1. wurtzite GaN, substitutional antimony on the nitrogen site (Sb_N), charge +1, spin 1/2, about C1 symmetry, nucleus: Ga with 4 N at 1.92 to 1.96 Å, 5.01 Å from the atom with the most spin: hybrid DFT (HSE06) (remark: the isotropic part lacks core polarization) Fermi contact term for ⁶⁹Ga 11.7 MHz, b(⁶⁹Ga) (axial hf term, A∥ = a + 2b) 4.10 MHz
2. 4H-SiC (P63mc), Ga on Si's site, 4H polytype, charge 0, spin 1/2, on the hexagonal site of Si, about C1 symmetry, nucleus: Ga with 4 C at 1.98 to 2.06 Å, part of the defect, 2.06 Å from the atom with the most spin: r²SCAN on HSE06 geometries (remark: the isotropic part lacks core polarization; in a test radical the isotropic part was over 25% off the all-electron value) Fermi contact term for ⁶⁹Ga -74.5 MHz, b(⁶⁹Ga) (axial hf term, A∥ = a + 2b) 17.0 MHz
3. zincblende GaAs (F4̄3m, cubic), vacancy–nitrogen defect pair (V_Ga–N_As), charge -1, spin 1, about Cs symmetry, nucleus: Ga with 4 As at 2.44 to 2.47 Å, 2.44 Å from the atom with the most spin, mean of 2 alike: PBEsol on HSE06 geometries (remark: the isotropic part lacks core polarization) Fermi contact term for ⁶⁹Ga -9.74 MHz, b(⁶⁹Ga) (axial hf term, A∥ = a + 2b) 1.77 MHz
4. monoclinic Ga₂O₃, vacancy–germanium defect pair (V_Ga–Ge_Ga), charge 0, spin 1, on the Ga site with 4 O at a mean 1.84 Å and the Ga site with 4 O at a mean 1.84 Å, about C2h symmetry, nucleus: Ga with 6 O at 1.92 to 2.08 Å, 1.98 Å from the atom with the most spin, mean of 4 alike: PBEsol on HSE06 geometries (remark: the isotropic part lacks core polarization) Fermi contact term for ⁶⁹Ga -47.5 MHz, b(⁶⁹Ga) (axial hf term, A∥ = a + 2b) -0.16 MHz
5. InGaZnO₄ (P2/m, monoclinic), fluorine–tin defect pair (Fᵢ–Sn_Ga), Ga and Zn ordered in rows, charge +1, spin 1/2, about Cs symmetry, nucleus: Ga with 5 O at 1.90 to 2.01 Å, 2.01 Å from the atom with the most spin: PBEsol on HSE06 geometries (remark: the isotropic part lacks core polarization) Fermi contact term for ⁶⁹Ga -78.6 MHz, b(⁶⁹Ga) (axial hf term, A∥ = a + 2b) -1.07 MHz
6. zincblende GaP (F4̄3m, cubic), gallium-site vacancy (V_Ga), charge -1, spin 1, about C3v symmetry, nucleus: Ga with 4 P at 2.34 to 2.37 Å, 2.34 Å from the atom with the most spin, mean of 3 alike: DD-PBE0 on HSE06 geometries (remark: the isotropic part lacks core polarization) Fermi contact term for ⁶⁹Ga -18.4 MHz, b(⁶⁹Ga) (axial hf term, A∥ = a + 2b) 0.90 MHz
7. rutile SnO2 (P42/mnm), Ga on Sn's site, charge +1, spin 1, about C2v symmetry, nucleus: Ga with 6 O at 1.90 to 2.21 Å, part of the defect, 2.21 Å from the atom with the most spin: hybrid DFT (HSE06) (remark: the isotropic part lacks core polarization) Fermi contact term for ⁶⁹Ga -27.0 MHz, b(⁶⁹Ga) (axial hf term, A∥ = a + 2b) 0.63 MHz